Calculated properties

* Be3PON3 (Cmc2_1): hybrid DFT (HSE06) computed least direct gap 7.29 eV
* Ba8Ti6O19(O2) (P4/nmm): r2SCAN+U+rVV10 density 6.01 g/cm³, energy above competing phases 9 meV/atom
* Bi2Sc3SbO12 (P2/c): G0W0@r2SCAN computed band gap by G0W0 3.18 eV
* Ba8Ga3 (C2/m), (111) face: r2SCAN+rVV10 surface energy 0.52 J/m²
* Mn5FeCr6N12 (Cm): hybrid DFT (HSE06) computed band gap 0.00 eV
* UZrN2 (R-3m): DFT (r2SCAN) formation energy -1.79 eV per atom
* Ta2WRe4Al (I4/mmm): DFT (r2SCAN) density 17.64 g/cm³, energy above competing phases 44 meV/atom, cohesive energy 7.53 eV/atom, states at Fermi level 0.44 per eV per atom
* NaBi12AlTe21 (P3): r2SCAN+rVV10 formation energy -0.26 eV per atom
* Nb4MnAlSi2 (I4/mcm): DFT (r2SCAN) density 6.76 g/cm³, energy above competing phases 89 meV/atom, cohesive energy 5.74 eV/atom, states at Fermi level 0.45 per eV per atom
* Sc3WRu4 (P4/mmm), (201) face: DFT (r2SCAN) surface energy 2.40 J/m²
* As2Se5 (Fdd2): hybrid DFT (HSE06) computed least direct gap 2.46 eV, computed band gap with spin-orbit coupling 2.34 eV
* BaAgZrSbO6 (P4/nmm): hybrid DFT (HSE06) computed band gap 4.27 eV
* Ca2SnBr6 (R-3m): hybrid DFT (HSE06) computed least direct gap 3.25 eV
* SnGe2Si (I-42d), (102) surface: the study of adsorption in HSE06 (starting from r2SCAN's structures) adsorption energy of O by HSE06 -0.44 eV, adsorption energy of S by HSE06 -0.53 eV, adsorption energy of O less that of S by HSE06 0.09 eV
* Ta5O11Cl2 (Amm2), scheme: MBD-FI, parts: layers: HSE06+TS (on r2SCAN+D4's structures) exfoliation energy in HSE06+TS 12.8 meV/Å²
* Ti2WB7 (R-3m): DFT (r2SCAN) density 6.96 g/cm³, energy above competing phases 36 meV/atom, cohesive energy 6.81 eV/atom, states at Fermi level 0.18 per eV per atom